{"formula": "alpha-FeBiO3", "case": "sheared by +5.4% between the [1-100] and [11-20] axes", "observed": "FeBiO3 (perovskite): saturation moment per atom = 0.01 μB (in a saturating field, 5 K, weak ferromagnetism of canted antiferromagnet, epitaxial film, SQUID magnetometry)", "xc": "r2SCAN", "net magnetization [μB/atom]": 0.00}
{"formula": "SbGa2NAs2", "sg": "Imm2, No. 44", "xc": "PBEsol", "near-Fermi-level density of states (DOS, window half-width ≈ 0.2 eV) [states/eV per atom]": 0.314}
{"formula": "ordered Mg0.5Cd0.5O", "sg": "Pmmn, No. 59", "xc": "SevenNet-l3i5 (machine-learned potential)", "isotropic shear modulus μ (Hill approximation) [GPa]": 62.19, "modulus of elasticity (Hill average) [GPa]": 162.2, "Poisson's ratio (Hill)": 0.304, "isotropic aggregate V_P [km s⁻¹]": 6.071, "polycrystalline transverse sound velocity [km s⁻¹]": 3.222, "Debye temperature from elastic wave velocities [K]": 472.3}
{"formula": "NbMnC", "sg": "P-62m", "xc": "r2SCAN", "volume per atom [Å³ per atom]": 10.4}
{"formula": "In2ScSe4", "sg": "Imma, No. 74", "xc": "PBEsol", "near-Fermi-level density of states (DOS, window half-width ≈ 0.4 eV) [states/eV per atom]": 0.401}
{"formula": "RuTiAs", "sg": "P-62m, No. 189", "xc": "RPA@r2SCAN", "remark": "doubtful: it includes the strain energy of another functional's geometry", "formation energy [eV atom⁻¹]": -0.74}
{"formula": "Hg2PbSeTe2", "sg": "Cm, No. 8", "xc": "r2SCANh", "calculated direct band gap [eV]": 1.291}
{"formula": "Mn4Pd3Ni", "sg": "I4/mmm", "xc": "rVV10", "near-Fermi-level density of states (DOS, window half-width ≈ 0.2 eV) [states/eV per atom]": 0.531, "near-E_F spin polarization [%]": -47.26, "isotropic shear modulus μ (Hill approximation) [GPa]": 42.61, "modulus of elasticity (Hill average) [GPa]": 115.7, "C11 [GPa]": 197.8, "C12 [GPa]": 72.12}
{"formula": "AlCuMg2S4", "sg": "I-42m, No. 121", "xc": "SCAN", "remark": "doubtful: it includes the strain energy of another functional's geometry", "formation energy [eV atom⁻¹]": -1.33}
{"formula": "Zn2InSb2", "sg": "P-3m1", "xc": "r2SCAN", "near-Fermi-level density of states (DOS, window half-width ≈ 0.2 eV) [states/eV per atom]": 0.321}
{"formula": "SrCa2Te3", "sg": "P-3m1", "xc": "HSE06", "energy at which optical absorption first reaches 10 per micrometre [eV]": 3.476, "reflectance at 589 nm [%]": 18.74, "refractive index at a wavelength of 589 nm": 2.526, "Im(ñ) at 589 nm": 0.000, "refractive index at a wavelength of 193 nm": 2.003, "Im(ñ) at 193 nm": 2.049}
{"formula": "ordered Ta3W0.5Mo0.5", "sg": "Fmmm, No. 69", "xc": "TASK", "near-Fermi-level density of states (DOS, window half-width ≈ 0.4 eV) [states/eV per atom]": 0.994}
{"formula": "Pb4SSe2Te", "sg": "C2/m, No. 12", "xc": "PET-OMAD-S (machine-learned potential)", "volume per atom [Å³ per atom]": 28.9}
{"formula": "AuMo4GeC2", "sg": "P-6m2, No. 187", "xc": "HSE06", "formation energy [eV atom⁻¹]": -0.01}
{"formula": "Te-I", "xc": "PET-MAD-S 1.6 (machine-learned potential)", "remark": "doubtful: it relaxed to a cell whose proportions differ from the given one's by over 8%", "lowest q = 0 optical phonon frequency ν_opt (minus sign if imaginary) [1/cm]": 83.48}
{"formula": "Sn4CdZnSr4O2S12", "sg": "P-4, No. 81", "xc": "r2SCAN+rVV10", "remark": "doubtful", "harmonic mean of the directional hole effective masses [m₀]": 1.587}
{"formula": "SnAlCuSc", "sg": "Pmmm, No. 47", "xc": "PBEsol", "bulk modulus B [GPa]": 94}
{"formula": "HfCdCu2Se4", "sg": "P1, No. 1", "xc": "HSE06", "calculated VBM–CBM gap [eV]": 0.87}
{"formula": "NiV2ZrSi2", "sg": "R-3m, No. 166", "xc": "r2SCAN", "volume per atom [Å³ per atom]": 16.6}
{"formula": "TaScO4", "sg": "P2_1, No. 4", "case": "sheared by +4.5% between the [100] and [010] axes", "xc": "rev-vdW-DF2", "calculated VBM–CBM gap [eV]": 3.18}
{"formula": "C2Br3N", "sg": "P2_1/c, No. 14", "case": "pressurized to 1.5 GPa", "xc": "rVV10", "calculated VBM–CBM gap [eV]": 2.71}
{"formula": "TaZrK2N6", "sg": "Fm-3m, No. 225", "xc": "PBEsol", "formation energy [eV atom⁻¹]": 0.20}
{"formula": "CrPd2Te4", "sg": "C2/m, No. 12", "case": "++−− spin pattern", "xc": "LDA", "net magnetization [μB/atom]": 0.00}
{"formula": "ordered PbS0.2Te0.8", "sg": "R-3m, No. 166", "case": "+2.25% (11-20) biaxial strain", "xc": "MS2", "electron effective mass [m₀]": 0.14}
{"formula": "NiSi2P3", "sg": "Imm2, No. 44", "case": "uniaxially strained by -1.5% along [001]", "xc": "r2SCAN", "calculated VBM–CBM gap [eV]": 0.00}
{"formula": "TaMo7", "sg": "P4/mmm", "case": "-2.4% uniaxial strain along [110]", "xc": "EAM (force field)", "volume per atom [Å³ per atom]": 15.7}
{"formula": "Al2Nb3", "sg": "P4/mbm, No. 127", "case": "pressurized to 5 GPa", "xc": "r2SCAN-L", "volume per atom [Å³ per atom]": 16.6}
{"formula": "AlGaZn2La", "sg": "Imm2, No. 44", "case": "+1% (001) biaxial strain", "xc": "PBEsol", "volume per atom [Å³ per atom]": 19.4}
{"formula": "HfZrNi8As4", "sg": "Cmmm", "xc": "r2SCAN", "longest Ni–neighbour distance in the first coordination sphere [angstrom]": 2.588}
{"formula": "Sr2UMgO6", "sg": "Fm-3m", "xc": "HSE12s", "volume per atom [Å³ per atom]": 13.6}
{"formula": "In3AsSb2", "sg": "P-3m1", "case": "P3m1 order with 33% unlike pairs", "xc": "HSE06", "remark": "doubtful: it includes the strain energy of another functional's geometry", "energy measured from that of the P-3m1 ordering with an unlike-pair fraction of 33% [meV per atom]": -0.514}
{"formula": "Sc2Sb2Se3Te3", "sg": "Imm2, No. 44", "xc": "r2SCAN", "a [angstrom]": 3.868, "b lattice parameter [angstrom]": 5.540, "c-axis lattice parameter [angstrom]": 26.41, "mass per unit volume [g/cm^3]": 5.592, "average distance from each atom to its closest neighbor [angstrom]": 2.803}